| Compound | Symmetry | Case | Theory | Remark | Result |
|---|---|---|---|---|---|
| Mg(H2PO4)2·2H2O | P21/c | - | r2SCAN+rVV10 | - | hole DOS effective mass 19 m0; effective DOS N<sub>v</sub> (T = 300 K) 2e+21 cm⁻³; energy separation ΔE to the next valence band 0.00 eV |
| C<sub>2</sub>H<sub>12</sub>N<sub>2</sub>O<sub>7</sub>P<sub>2</sub> | P-1 | - | r2SCAN+rVV10 | - | hole eff. mass (20° from [10−1]) 4.8 m0; hole eff. mass (15° from [111]) 22 m0 |
| Cs3Ag2F7 | I4/mmm | - | r²SCAN | - | Ag–F nearest-neighbor distance 2.17 Å; Cs–F nearest-neighbor distance 3.00 Å |
| calcium tantalum oxynitride (CaTaO<sub>2</sub>N) | P2<sub>1</sub>/c | - | r2SCAN shifted to the HSE06 gap | - | RI (λ = 589 nm, ⊥ ab plane) 2.38; refractive index for 589 nm light polarised parallel to the a-axis 2.81; refractive index at 589 nm for light polarized along b 2.88 |
| LiMgAlH<sub>6</sub> | P321 | - | r²SCAN | - | mean atoms-in-molecules (AIM) charge on Li 0.88 e; mean atoms-in-molecules (AIM) charge on Mg 1.69 e; mean atoms-in-molecules (AIM) charge on Al 2.38 e; mean atoms-in-molecules (AIM) charge on H -0.83 e |
| strontium zirconium trioxide (SrZrO<sub>3</sub>) | R-3 | - | r²SCAN | - | conduction-band density-of-states effective mass 3.2 m0; effective conduction band density of states (300 K) 1.4e+20 cm⁻³; E<sub>CB2</sub> − E<sub>CB1</sub> 0.08 eV; m<sub>h</sub> 3.9 m0; hole DOS effective mass 12 m0; effective DOS N<sub>v</sub> (T = 300 K) 1e+21 cm⁻³ |
| PtSbSe | P3m1 | - | r²SCAN | - | ε<sub>2</sub>^inter(0.5 eV) 2.8; ε<sub>2</sub>^inter(0.75 eV) 26; ε<sub>2</sub>^inter(1 eV) 24; ε<sub>2</sub>^inter(1.25 eV) 27; ε<sub>2</sub>^inter(1.5 eV) 24; ε<sub>2</sub>^inter(2 eV) 30 |
| RbPuGeS<sub>4</sub> | P-1 | - | r2SCAN+rVV10 | - | centre of gravity of the occupied Ge 4s states with respect to the top of the valence band -10.66 eV; electron occupation of the 4p subshell per germanium atom 2.2; electron occupation of the 3p subshell per sulfur atom 4.6; centre of gravity of the occupied S 3p states with respect to the top of the valence band -2.83 eV |
| Ca<sub>5</sub>Pd<sub>2</sub>Ga | I4/mcm | - | r²SCAN | - | Ca-3d N(E<sub>F</sub>) per eV per Ca atom 0.20; Pd-4d N(E<sub>F</sub>) per eV per Pd atom 0.040; Ga-4s N(E<sub>F</sub>) per eV per Ga atom 0.031; Ga-4p N(E<sub>F</sub>) per eV per Ga atom 0.29 |
| ScAu<sub>2</sub>Zn<sub>2</sub> | P2<sub>1</sub>/m | - | r²SCAN | - | Sc-3d N(E<sub>F</sub>) per eV per Sc atom 0.67; Au-5d N(E<sub>F</sub>) per eV per Au atom 0.054; Zn-3d N(E<sub>F</sub>) per eV per Zn atom 0.006 |
| Li<sub>3</sub>In(AsO<sub>4</sub>)<sub>2</sub> | C2/m | - | r²SCAN | - | hole effective mass along the b axis 1.0 m0; effective hole mass along a direction 4° from the a axis 10 m0; hole effective mass at 4° from the normal to the ab plane 34 m0 |
| CsInF<sub>4</sub> | Pbcm | - | r²SCAN | - | electron occupation of the 2p subshell per fluorine atom 5.7; centre of gravity of the occupied F 2p states with respect to the top of the valence band -1.15 eV |
| MgRhSn | P4/nmm | - | r²SCAN | - | ε<sub>2</sub>^inter(0.5 eV) 28; ε<sub>2</sub>^inter(0.75 eV) 19; ε<sub>2</sub>^inter(1 eV) 21; ε<sub>2</sub>^inter(1.25 eV) 21; ε<sub>2</sub>^inter(1.5 eV) 19; ε<sub>2</sub>^inter(2 eV) 18 |
| Au<sub>2</sub>In<sub>3</sub>Sn | R3m | - | r²SCAN | metallic, and in good metals electrons carry most of the heat | Wiedemann–Franz estimate of κ<sub>e</sub> at T = 300 K 63 W/m-K; Pugh's ratio B/G 3.54; longitudinal sound velocity 3.12 km/s; transverse sound velocity 1.41 km/s; average sound velocity 1.59 km/s; Θ<sub>D</sub> 164 K; minimum lattice thermal conductivity 0.40 W/m-K |
| YCoBC | P4/nmm | - | r²SCAN | - | volume 12.1 Å3/atom |
| WTeO6 | Fm-3m | - | r²SCAN | - | electron occupation of the 5d subshell per tungsten atom 3.1; centre of gravity of the occupied W 5d states with respect to the top of the valence band -4.87 eV; electron occupation of the 5s subshell per tellurium atom 0.5; centre of gravity of the occupied Te 5s states with respect to the top of the valence band -10.60 eV; electron occupation of the 5p subshell per tellurium atom 1.1; centre of gravity of the occupied Te 5p states with respect to the top of the valence band -6.61 eV |
| IrCu8 | I4/mmm | 193Ir Mössbauer spectrum | r²SCAN | - | δ(Ir) relative to metallic Ir -0.15 mm/s |
| SrTaRh2 | P4/mmm | - | r²SCAN | - | ratio of absorption cross-section to particle volume for a small sphere suspended in water at wavelengths of 400 to 700 nm 15 μm²/μm³; ratio of absorption cross-section to particle volume for a small sphere suspended in water at wavelengths of 700 to 1350 nm 6.0 μm²/μm³ |
| Ti<sub>5</sub>Co<sub>2</sub>Zn<sub>4</sub> | Pbam | - | r²SCAN | - | volume 14.4 Å3/atom |
| Ba<sub>2</sub>Cu<sub>6</sub>GaSi | R-3m | - | r²SCAN | - | principal component of the electric field gradient at the barium site -8.01 ×10²¹ V/m²; quadrupole asymmetry parameter for barium 0.00; abs(C<sub>Q</sub>) for Ba 45.7 MHz; maximum barium nuclear quadrupole resonance (NQR) frequency 22.9 MHz; principal component of the electric field gradient at the copper site -3.39 ×10²¹ V/m²; quadrupole asymmetry parameter for copper 0.61 |
| CsNpSeS | P-3m1 | - | r2SCAN+rVV10 | - | principal component of the electric field gradient at the sulfur site 0.30 ×10²¹ V/m²; quadrupole asymmetry parameter for sulfur 0.00; abs(C<sub>Q</sub>) for S 0.507 MHz; maximum sulfur nuclear quadrupole resonance (NQR) frequency 0.254 MHz |
| InSb3F18 | P-3c1 | - | r2SCAN + spin-orbit coupling | - | SOC-induced valence-band spin splitting 0.00 meV; spin-splitting parameter α of the valence band 0.00 eV Å; conduction-band spin splitting 0.00 meV; linear spin-splitting coefficient of the conduction band 0.00 eV Å |
| C6H12N2O8S2 | P-1 | - | r2SCAN + spin-orbit coupling | - | SOC-induced valence-band spin splitting 0.00 meV; spin-splitting parameter α of the valence band 0.00 eV Å; conduction-band spin splitting 0.00 meV; linear spin-splitting coefficient of the conduction band 0.00 eV Å |
| V<sub>2</sub>Ru<sub>2</sub>SbAs | Pm | - | HSE | - | computed band gap 1.07 eV |
| Mg<sub>2</sub>MnNbN<sub>4</sub> | P2/m | - | r²SCAN | - | elastic tensor component C<sub>11</sub> 433 GPa; elastic tensor component C<sub>12</sub> 82.2 GPa; elastic tensor component C<sub>13</sub> 87.3 GPa; elastic tensor component C<sub>22</sub> 365 GPa; elastic tensor component C<sub>23</sub> 67.1 GPa; elastic tensor component C<sub>33</sub> 400 GPa |
| TlHI<sub>2</sub> | P2<sub>1</sub>/c | - | r2SCAN+rVV10 | - | principal component of the electric field gradient at the thallium site 6.82 ×10²¹ V/m²; quadrupole asymmetry parameter for thallium 1; principal component of the electric field gradient at the hydrogen site 0.83 ×10²¹ V/m²; quadrupole asymmetry parameter for hydrogen 0.06; abs(C<sub>Q</sub>) for H 0.057 MHz; maximum hydrogen nuclear quadrupole resonance (NQR) frequency 0.044 MHz |
| NiCuZn2 | P4/mmm | - | r²SCAN | - | Ni-3d N(E<sub>F</sub>) per eV per Ni atom 0.69; Cu-3d N(E<sub>F</sub>) per eV per Cu atom 0.085; Zn-3d N(E<sub>F</sub>) per eV per Zn atom 0.009 |
| UTe2Cl | Cmcm | - | r2SCAN+rVV10 | - | magnitude of the U spin magnetic moment with spin-orbit coupling 2.44 Bohr magnetons |
| Ba<sub>2</sub>Au<sub>5</sub>Zn<sub>5</sub> | Pmmm | - | r²SCAN | - | mean atoms-in-molecules (AIM) charge on Ba 1.27 e; mean atoms-in-molecules (AIM) charge on Au -0.73 e; mean atoms-in-molecules (AIM) charge on Zn 0.23 e |
| La<sub>2</sub>ScPd<sub>4</sub>Sb<sub>3</sub> | P-4m2 | - | r²SCAN | - | interband ε<sub>2</sub> averaged over 800–2500 nm 27 |
| Mg<sub>8</sub>PtGe<sub>2</sub> | C2/m | - | r²SCAN | - | ratio of absorption cross-section to particle volume for a small sphere suspended in water at wavelengths of 400 to 700 nm 10 μm²/μm³; ratio of absorption cross-section to particle volume for a small sphere suspended in water at wavelengths of 700 to 1350 nm 3.6 μm²/μm³ |
| YRuRh2C | P4/mmm | - | r²SCAN | - | electron occupation of the 4d subshell per yttrium atom 2.0; centroid of the occupied Y 4d PDOS (E<sub>F</sub> = 0) -2.80 eV; electron occupation of the 4d subshell per ruthenium atom 7.2; centroid of the occupied Ru 4d PDOS (E<sub>F</sub> = 0) -2.26 eV; electron occupation of the 4d subshell per rhodium atom 8.1; centroid of the occupied Rh 4d PDOS (E<sub>F</sub> = 0) -2.82 eV |